Computed values

Formula & Space group & Case & Functional & Remark & Result & lab value \\
\hline
rhombohedral ordered PbSi$_{1.5}$Ge$_{2.5}$ & R3m & - & r²SCAN+rVV10 & - & density of states within about 0.2 eV of the Fermi level 0.116 states/eV per atom & - \\
orthorhombic TiWCu$_{6}$ & Pmm2 & - & r²SCAN & - & density of states within about 0.2 eV of the Fermi level 0.359 states/eV per atom & - \\
cubic perovskite CaNbO$_{3}$ & Pm$\bar{3}$m & - & r²SCAN & doubtful & density of states within about 0.2 eV of the Fermi level 0.236 states/eV per atom & - \\
CsCl-type NbRu & - & - & SCAN & - & density of states within about 0.2 eV of the Fermi level 1.395 states/eV per atom; mean Fermi velocity 3.385 10⁵ m/s & - \\
Ti3Co3GeSi2 & P-62m & at 3 GPa & LDA & - & density of states within about 0.2 eV of the Fermi level 0.728 states/eV per atom & - \\
AuCu3-type ThSn3 & Pm-3m & - & PBEsol & - & density of states within about 0.2 eV of the Fermi level 0.752 states/eV per atom; shear modulus (Hill average) 36.81 GPa; Young's modulus (Hill average) 95.55 GPa; elastic constant C11 111.0 GPa; elastic constant C12 62.64 GPa; elastic constant C44 48.77 GPa & - \\
WS2 & - & sheet & r²SCAN & - & density of states within about 0.2 eV of the Fermi level 0.362 states/eV per atom & - \\
rock-salt InAs & Fm-3m & - & PBEsol & - & density of states within about 0.2 eV of the Fermi level 0.564 states/eV per atom; mean Fermi velocity 8.504 10⁵ m/s; shear modulus (Hill average) 28.46 GPa; Young's modulus (Hill average) 75.48 GPa; elastic constant C11 152.1 GPa; elastic constant C12 32.52 GPa & InAs (F-43m): shear modulus = 28 GPa, Young's modulus = 74 GPa \\
fluorite PrO$_{2}$ & Fm$\bar{3}$m & - & r²SCAN & - & density of states within about 0.2 eV of the Fermi level 1.584 states/eV per atom; mean Fermi velocity 0.879 10⁵ m/s; spin polarisation near the Fermi level 100 %; largest spin moment on one atom 1.250 μB & ordered moment = 0.6 μB (for Pr, low temperature, approximate value) \\
monoclinic IrPt$_{2}$NiSi$_{4}$ & Pm & +1% biaxial strain in the (010) plane, other dimensions held & PBE & - & density of states within about 0.2 eV of the Fermi level 0.253 states/eV per atom & - \\
rhombohedral VNbCN & R3m & -1.6% biaxial strain in the (0001) plane & PBE+D2 & - & density of states within about 0.2 eV of the Fermi level 0.423 states/eV per atom; mean Fermi velocity 4.684 10⁵ m/s & - \\
HfSnTe4 & P2/m & - & optB88-vdW & - & density of states within about 0.2 eV of the Fermi level 0.486 states/eV per atom & - \\
WMoN2 & Pmm2 & +1% biaxial strain in the (010) plane, other dimensions held & PBE & - & density of states within about 0.2 eV of the Fermi level 0.515 states/eV per atom; mean Fermi velocity 5.547 10⁵ m/s; energy relative to the unstrained cell 4.948 meV/atom; mean in-plane stress, positive in tension 7.497 GPa & - \\
MoSi4C5 & P3m1 & - & GFN1-xTB (tight binding) & - & density of states within about 0.2 eV of the Fermi level 0.260 states/eV per atom; shear modulus (Hill average) 104.2 GPa; Young's modulus (Hill average) 260.1 GPa; elastic constant C11 344.4 GPa; elastic constant C12 110.8 GPa; elastic constant C13 76.69 GPa & - \\
TiCr3Al2C2 & P3m1 & +2.4% uniaxial strain along [11-20] & LDA & - & density of states within about 0.2 eV of the Fermi level 0.609 states/eV per atom & - \\
ordered NbSe$_{1.5}$Te$_{0.5}$ & - & two-dimensional crystal, +1% biaxial strain in its plane & rev-vdW-DF2 & - & density of states within about 0.2 eV of the Fermi level 0.869 states/eV per atom & - \\